DFT results

Within DFT (PBEsol), a neutral H_{i} center in fluorite-type lutetium dihydride (24-atom host supercell) is found to have a density of electronic states g(E) within roughly 0.4 eV on either side of the Fermi level of 0.174 states/eV per atom.
Within WC, the B20 AlPt(001) surface (4.9 Å thick layer) (remark: doubtful: it includes the strain energy of another functional's geometry) is found to have a surface energy of 1.7 J/m².
A Hf_{Ta} center in D022 tantalum trialuminide (1 out of 9) was studied in LAK, where its density of electronic states g(E) within roughly 0.4 eV on either side of the Fermi level equals 0.188 states/eV per atom.
A (100)-oriented surface of hafnium zirconium nitride (HfZrN) (Pmn2_1) (8.2 Å thick layer) was studied in DFT-LDA (remark: doubtful: it includes the strain energy of another functional's geometry), where its surface energy equals 2.8 J/m².
Within DFT (PBEsol), CGe3Si4 (P-43m) is found to have an enthalpy of formation of 0.2 eV per atom.
A neutral Cr_{W} center in tungsten chromium silicide (WCr2Si6) (C222) (relative to the pure elements, supercell of 36 atoms) was studied in rVV10 (remark: doubtful: it includes the strain energy of another functional's geometry), where its formation enthalpy equals -0.6 eV.
Within DFT (PBEsol), the delta′-niobium mononitride(10-10) surface (12.8 Å thick layer) is found to have a WF of 3.7 eV. In experiments on NbN (phase not stated), the work function is 3.92 eV.
GeSc2Te4 (I-4m2) was studied in DFT (PBE), where its computed minimum direct band gap equals 0.239 eV.
Within DFT (PBEsol), a (110)-oriented surface of beryllium osmium silicide (BeOs2Si) (Fm-3m) (4.1 Å thick layer) is found to have a mean nearest-neighbour distance of 2.443 Å, a slab thickness between the outermost nuclei of 2.245 Å and a shortest interatomic contact of 2.436 Å.
Within DFT-LDA, ordered Ta0.5Nb0.5 (Pm-3m) is found to have a density of electronic states g(E) within roughly 0.4 eV on either side of the Fermi level of 1.285 states/eV per atom, a Hill shear modulus of 49.87 GPa and an E_VRH of 138.7 GPa.
intermetallic NbMo (Cmmm) was studied in r2SCAN meta-GGA, where its density of electronic states g(E) within roughly 0.2 eV on either side of the Fermi level equals 0.653 states/eV per atom.
Within DFT (PBEsol), a sheet of 3R-NbSe2 (R3m) (3 layers) is found to have a density of electronic states g(E) within roughly 0.2 eV on either side of the Fermi level of 0.868 states/eV per atom.
Within WC, Fe2CoNi (P4/mmm) is found to have a density of electronic states g(E) within roughly 0.2 eV on either side of the Fermi level of 1.411 states/eV per atom, a ⟨v_F⟩ of 2.363 10⁵ m/s, a spin polarization around the Fermi energy of 39.85 % and a largest local magnetic moment (spin contribution) of 1.953 μ_B.
Within r2SCAN meta-GGA, a P_{S} center in sphalerite (zinc sulphide) (dopant: P, 25%) is found to have a lattice parameter a of 5.396 Å, an average distance from the dopant site to its 4 nearest neighbors of 2.317 Å and a ΔV/V (per-atom volumes) of 0.505 %.
Within DFT (PBEsol), a P_{Ge} center in ordered Ge0.25Si0.75 (R3m) (+1.5% (0001) biaxial strain ({111} of the parent cubic lattice), 1 out of 7 replaced) is found to have a lattice parameter a of 3.938 Å, a unit-cell parameter c of 18.76 Å, an average distance from the dopant site to its 4 nearest neighbors of 2.351 Å and a ΔV/V (per-atom volumes) of -0.895 %.
Within PET-OMAD-S (machine-learned potential), the (110) surface of zinc-blende GaAs (F-43m) (10.2 Å film) is found to have a surface energy of 0.6 J/m². Experiment gives it a surface energy of 0.73 J/m² (single crystal, (110) face, indentation bend fracture).
Within SCAN, CsRbCaZnBr6 (F-43m) (remark: doubtful) is found to have a hole effective mass (harmonic mean over directions) of 1.194 mₑ.
Within PBE+D3, the (11-20) surface of CdInAlO4 (R3m) (6.6 Å film) is found to have a computed minimum direct band gap of 1.444 eV.
Within r2SCAN meta-GGA, cadmium aluminum gallium selenide (Cd2Al3GaSe8) (C2) is found to have a conduction-band effective mass of 0.20 mₑ.
CMg2OSr (P3m1) was studied in MACE-MPA-0+D3(BJ) (machine-learned potential), where its V/N equals 15 Å³/atom.
Within DFT (PBE), Al3GaN2As2 (Cmm2) is found to have an enthalpy of formation of -0.4 eV per atom.
Within DFT (PBEsol), a neutral Ca_{Zn} center in calcium zinc phosphide (CaZn2P2) (P-3m1) (30-atom host supercell) is found to have a mean radial displacement of the defect's first coordination shell (positive outward) of 0.177 Å and a largest displacement of a host atom of 0.191 Å.
A Zr_{Nb} center in AsNbSi (P4/nmm) (1 out of 8) was studied in r2SCAN+rVV10, where its density of electronic states g(E) within roughly 0.4 eV on either side of the Fermi level equals 0.232 states/eV per atom.
A (001) film of TiAl2 (about 12 Å thick, with Ga for the outermost Al) was studied in DFT-LDA, where its mean nearest-neighbour distance equals 2.688 Å, its vertical height h between the lowest and highest atoms equals 10.12 Å and its nearest-neighbour distance from a substitution site to the rest of the slab equals 2.765 Å.
ordered AlP0.5As0.5 (Cm) was studied in PET-OMat-S (machine-learned potential), where its enthalpy of formation equals -0.5 eV per atom.
HfS2Se2Sn (C2/m) was studied in PBE+D3(BJ), where its mean spacing of neighbouring layers equals 6.004 Å.
AgCuSn (I4/mmm) was studied in DFT (PBE), where its density of electronic states g(E) within roughly 0.2 eV on either side of the Fermi level equals 0.318 states/eV per atom.
ordered Mg0.5Zn0.5Se (P3m1) was studied in HSE06+D4, where its computed electronic band gap equals 2.6 eV.
the intermetallic NiAuCu2In2(11-20) surface (P3m1) (8.8 Å thick layer) was studied in r2SCAN meta-GGA, where its computed electronic band gap equals 0.0 eV.
Within PBE+D3(BJ), SeTeZr (P-6m2) is found to have a lattice parameter a of 3.748 Å and a unit-cell parameter c of 13.16 Å.
Within r2SCAN meta-GGA, a sheet of BiSSbTe2 is found to have a conduction-band effective mass of 0.12 mₑ.
Within DFT (PBEsol), scandium iridium silicide (ScIrSi3) (I4mm) is found to have a V/N of 16 Å³/atom.